First-principles data

Calculations on CaY₃Ag₄ (space group P4/mmm, no. 123) with r2SCAN meta-GGA yield a density of states within about 0.4 eV of the Fermi energy of 0.678 states/eV per atom.

Calculations on a neutral silicon vacancy (next to 1 C) in Si₇C₄Ge₃ (space group R3, no. 146) (42-site supercell) with HSE06 hybrid DFT yield a calculated widest band gap in the vicinity of the Fermi level of 0.592 eV and a calculated HOMO-LUMO energy gap ΔEHL of 0.592 eV.

With DFT (PBEsol), we obtain for a neutral lanthanum vacancy (next to 2 Pd and 1 Pt) in La₈PtPd₅ (space group I-4, no. 82) (supercell size: 28 atoms, reference: pure elements) an energy of formation of 1.85 eV.

With DFT-LDA, we obtain for bromine incorporated on the selenium sublattice in tetradymite-type Bi₂Se₂Te (1/14 substitution) (remark: doubtful) a substitution energy of -0.51 eV.

Calculations on cobalt incorporated on the bismuth sublattice in Bi₂Si₃O₉ (space group P6₃/m, no. 176) (1/4 substitution) with PBE0 (remark: doubtful) yield a calculated widest band gap in the vicinity of the Fermi level of 3.291 eV.

With BEEF-vdW, we obtain for the (11-20) surface plane of Cd₃HgS₂Te₂ (space group P3m1, no. 156) (4.4 Å thick film) an ionization energy of 5.87 eV.

Calculations on sulfur incorporated on the tellurium sublattice (next to 2 Cd and 2 Mg) in MgCd₃Te₄ (space group Amm2, no. 38) (1/16 substitution) with r²SCAN+SOC (remark: doubtful: it includes the strain energy of another functional's geometry) yield a substitution energy of -0.61 eV.

With r2SCAN meta-GGA, we obtain for the (110) surface plane of VMnRuZn (space group F-43m, no. 216) (8.3 Å thick film) (remark: doubtful) a mean distance to the closest neighbouring atom of 2.485 Å, a distance between the top and bottom atomic planes of the slab of 6.861 Å and a minimum atomic pair distance r_min of 2.395 Å.

With DFT (PBEsol), we obtain for LuSi (space group P21/m) a Debye temperature from elastic constants of 355.8 K.

With DFT (PBEsol), we obtain for SrCaPb₄Sn₂Te₈ (space group I4/mmm, no. 139) a calculated bandgap of 0.61 eV.

With r2SCAN meta-GGA, we obtain for the (010) surface plane of LiC₂HO₂ (space group P-1, no. 2) (9.4 Å thick film) an ionization energy of 6.62 eV.

Calculations on MgPdCuO₄ (space group Imma, no. 74) with SCAN+rVV10 yield a calculated widest band gap in the vicinity of the Fermi level of 0.413 eV and a calculated HOMO-LUMO energy gap ΔEHL of 0.413 eV.

With r2SCAN meta-GGA, we obtain for a neutral germanium vacancy (next to 3 Ni and 6 Ta) in TaNiGe (space group P-62m, no. 189) (supercell size: 27 atoms, reference: pure elements) an energy of formation of 2.16 eV.

With WC, we obtain for the (100) surface plane of Mg₂ScCu (space group I4/mmm, no. 139) (11.1 Å thick film) (remark: doubtful: it includes the strain energy of another functional's geometry) an E_surf of 1.10 J/m2.

Calculations on Ca substituting for Nb in Nb2AlC MAX phase (space group P63/mmc) (6.25% Ca) with DFT (PBEsol) yield a density of states within about 0.4 eV of the Fermi energy of 0.362 states/eV per atom.

Calculations on silicon incorporated on the selenium sublattice (next to 2 Cu and 2 Ge) in orthorhombic copper germanium selenide (1/15 substitution) with r2SCAN meta-GGA yield a length of lattice vector a of 3.930 Å, a length of lattice vector b of 11.63 Å, a c lattice constant of 5.612 Å, a ⟨dNN⟩ (dopant site, 4-fold coordination) of 2.357 Å and an atomic volume change ΔΩ/Ω0 of -0.871 %.

Calculations on Ni substituting for Nb in KNbO3 (space group P4mm) (25% Ni) with LAK yield a net spin magnetic moment per cell of 1 Bohr magnetons and a largest local spin magnetic moment μ_spin of 0.118 Bohr magnetons.

With HSE06 hybrid DFT, we obtain for oxygen incorporated on the nitrogen sublattice (site 3 of 3) in Ti₄CrN₅ (space group R-3m, no. 166) (6.67% O doping) a density of states within about 0.4 eV of the Fermi energy of 0.272 states/eV per atom, a degree of spin polarisation around EF of -22.40 %, a net spin magnetic moment per cell of 6.155 Bohr magnetons and a largest local spin magnetic moment μ_spin of 2.514 Bohr magnetons.

With PET-OMat-S (machine-learned potential), we obtain for Mg₈SiGe₃ (space group Pm-3m, no. 221) a shear modulus (VRH average) of 40.32 GPa, a Young's modulus (Voigt–Reuss–Hill average) of 97.52 GPa, a highest Gamma-point phonon wavenumber of the calculated cell of 314.4 cm-1, a formation energy referenced to the Fm-3m phases of Mg₂Ge and Mg₂Si of -0.470 meV/atom, a polycrystalline Poisson's ratio ν (Hill average) of 0.209 and a longitudinal wave velocity of the polycrystalline aggregate of 6.266 km s⁻¹.

Calculations on the (110) surface plane of HfZr₃N₄ (space group P4/mmm, no. 123) (6.8 Å thick film) with DFT (PBEsol) yield a WF of 2.30 eV.

Calculations on the (101) surface plane of L10 VIr (17.4 Å thick film) with r²SCAN+D3(BJ)-ATM (remark: doubtful: it includes the strain energy of another functional's geometry) yield an E_surf of 2.50 J/m2.

With rev-vdW-DF2, we obtain for silicon incorporated on the tellurium sublattice (3-fold site) in rhombohedral antimony telluride (space group R-3m, no. 166) (4.76% Si doping) a calculated HOMO-LUMO energy gap ΔEHL of 0.000 eV.

Calculations on NbPtPd₄ (space group Cmmm, no. 65) with HSE06 hybrid DFT yield a density of states within about 0.4 eV of the Fermi energy of 0.467 states/eV per atom.

Calculations on a slab cut parallel to the (110) plane of Zr₃Ag₅ (approximately 7 Å thick) with DFT (PBEsol) yield a WF of 4.21 eV.